{"formula": "In3Rh", "sg": "P42/mnm, No. 136", "xc": "RPBE", "remark": "on (111)", "areal double-layer capacitance Cdl from DFT-RPBE [μF/cm²]": 20.0, "RPBE potential of zero charge U_PZC [V]": -0.77}
{"formula": "molybdenum dioxydibromide", "sg": "Cc, No. 9", "xc": "r2SCAN+D4", "K0 [GPa]": 25}
{"formula": "ordered Mg0.25Hg0.25Zn0.5S", "sg": "I-4, No. 82", "xc": "DD-RSH-CAM with spin-orbit coupling", "theoretical difference between the lowest direct and fundamental band gaps (E_dir − Eg) in DD-RSH-CAM [eV]": 0.00}
{"formula": "ZrLu2O5", "sg": "P-1, No. 2", "case": "no spin", "xc": "DFT (r2SCAN)", "E_form [eV atom⁻¹]": -3.8}
{"formula": "AlGa2Rh5", "sg": "Pbam, No. 55", "xc": "DFT (r2SCAN)", "mean formation energy of a set of vacancies [eV]": 1.55}
{"formula": "La3AlSe6", "sg": "Cmc21", "xc": "hybrid DFT (HSE06)", "E_form [eV atom⁻¹]": -2.0}
{"formula": "K3SbTe3", "sg": "P213, No. 198", "xc": "r2SCAN+rVV10", "density [g/cm3]": 3.78, "E_hull (compound itself excluded from the hull) [meV per atom]": -56, "atomization energy per atom [eV atom⁻¹]": 2.80}
{"formula": "Pb3Sc5", "sg": "P63/mcm, No. 193", "xc": "r2SCAN+rVV10", "remark": "the magnetic order is undecided", "highest magnetic moment on any atom [Bohr magnetons]": 0.06, "spontaneous magnetization [T]": 0.03, "abs(P(EF)) [%]": 6, "ferromagnetic stabilization energy relative to the lowest competing magnetic order [meV per magnetic atom]": 0.0}
{"formula": "La2InSi2", "sg": "Pbam", "xc": "r2SCAN+rVV10, for its lowest face", "specific surface energy [J/m²]": 0.93, "workfunction ϕ [eV]": 3.29}
{"formula": "monocalcium silicate(112) slab", "sg": "Imma, No. 74", "xc": "DFT (r2SCAN)", "E_surf [J/m²]": 1.1}
{"formula": "Zn2CdO3", "sg": "Cc, No. 9", "xc": "r2SCAN+rVV10", "rigidity modulus [GPa]": 28, "Young modulus [GPa]": 79}
{"formula": "Cu7Pd", "sg": "Fm-3m, No. 225", "xc": "DFT (r2SCAN)", "rigidity modulus [GPa]": 61, "Young modulus [GPa]": 163}
{"formula": "Ti7VO8(SO4)8", "sg": "P1", "xc": "HSEsol", "density [g/cm3]": 2.91, "E_hull (compound itself excluded from the hull) [meV per atom]": 0}
{"formula": "Zr8C3N4", "sg": "C2/m, No. 12", "case": "Nb in dilute solid solution", "xc": "DFT (r2SCAN)", "enthalpy of solution of Nb [eV]": 0.56, "Nb dissolution enthalpy under solute-saturated conditions [eV]": 0.56, "Nb impurity relaxation volume Ω_rel [Å^3]": -3.7}
{"formula": "Hf3ScN4", "sg": "Pm-3m, No. 221", "case": "hydrogen interstitial defect", "xc": "DFT (r2SCAN)", "binding energy (BE) of one additional H atom [eV]": -1.53, "ΔV on adding one H atom [Å^3]": 3.3, "net cell magnetic moment change ΔM for one added H atom [Bohr magnetons]": 0.00}
{"formula": "V3Ca2O8", "sg": "C2/m, No. 12", "xc": "HSE06, of the electrons alone, at long wavelengths", "RI": 2.073, "double refraction": 0.384}
{"formula": "ReMo3Ti4Cu24Se32", "sg": "I-42m, No. 121", "xc": "DFT (r2SCAN)", "atomic volume [Å³ per atom]": 22}
{"formula": "chromium diphosphide", "sg": "C2/m, No. 12", "case": "helium interstitial defect", "xc": "DFT (r2SCAN)", "remark": "in a cell of 18 atoms", "binding energy (BE) of one additional He atom [eV]": -3.55, "ΔV on adding one He atom [Å^3]": 7.0}
{"formula": "Ru2MgO6(110) slab", "sg": "P42/mnm, No. 136", "xc": "RPBE", "RPBE adsorption energy of H [eV]": -1.752}
{"formula": "CoCa3C4", "sg": "C2/m, No. 12", "xc": "DFT (r2SCAN)", "density [g/cm3]": 3.11, "E_hull (compound itself excluded from the hull) [meV per atom]": 94, "atomization energy per atom [eV atom⁻¹]": 5.32, "electronic density of states at the Fermi level N(EF) [per eV per atom]": 0.23}
{"formula": "Y3Ni2Ge3", "sg": "Cmcm", "xc": "DFT (r2SCAN)", "minimum plasma frequency over all directions [eV]": 2.11, "maximum plasma frequency over all directions [eV]": 3.24, "ωp,a [eV]": 3.24, "plasma frequency along the b axis [eV]": 2.56, "c-axis plasma frequency [eV]": 2.11, "root-mean-square Fermi speed ⟨v_F²⟩^(1/2) [10⁵ m/s]": 4.16}
{"formula": "TaTiCaNaO6", "sg": "Pc, No. 7", "xc": "hybrid DFT (HSE06)", "theoretical minimum direct energy gap [eV]": 4.12}
{"formula": "Pd3S", "sg": "Cmcm, No. 63", "xc": "r2SCAN+rVV10", "atomic volume [Å³ per atom]": 15}
{"formula": "Sn16NiCa47O16", "sg": "Fmm2, No. 42", "xc": "DFT (r2SCAN)", "atomic volume [Å³ per atom]": 22}